| crystal | system | functional | remark | result |
|---|---|---|---|---|
| NiAl(110)-supported Zn_3 cluster (bare support) | lowest-energy flat-lying configuration | r2SCAN+rVV10 | - | minimum Zn-Zn interatomic distance in the cluster 2.68 Å; min. distance to a surface nickel atom 2.33 Å; sum of the Bader charges of the cluster atoms 0.09 e; μ_spin(cluster), Hirshfeld 0.0 μ_B; cluster–substrate binding energy excluding the relaxation of the detached cluster (positive = bound) 4.58 eV |
| α-cristobalite SiO2(101) with 4.9 single silanols per nm² | C atom (in a molecule with no bond to the surface; bonded to 2 H, C and S; one of 2 alike) of intact adsorbed Et2S, coverage 0.61 per nm² | HSE06 ΔSCF on r2SCAN+rVV10 geometries | not checked against measurements | core-level C 1s binding-energy shift (relative to C bonded to 2 H, C and S in gaseous Et2S) -0.33 eV |
| wurtzite AlN | sulfur–scandium defect pair (S_N–Sc_Al), charge 0, spin 1/2, about Cs symmetry, nucleus: Al with 4 N at 1.85 to 1.95 Å, 2.81 Å from the atom with the most spin | r2SCAN on HSE06 geometries | rough, as it's sensitive to the k-mesh; the isotropic part lacks core polarization | ²⁷Al isotropic hyperfine coupling constant 5.50 MHz; ²⁷Al anisotropic hyperfine constant b (A∥ = a + 2b) 0.57 MHz |
| a single Pb adatom on Cu(110) | - | transition-state theory on RPBE with r2SCAN+rVV10's prefactor | the same calculation in r2SCAN+rVV10 missed its lab check on barriers | k_hop,2 per path, second-easiest direction (T = 25 °C) 0.0013 s⁻¹; k_hop,2 per path, second-easiest direction (T = 100 °C) 1.4 s⁻¹; k_hop,2 per path, second-easiest direction (T = 250 °C) 3900 s⁻¹; k_hop,2 per path, second-easiest direction (T = 400 °C) 320000 s⁻¹ |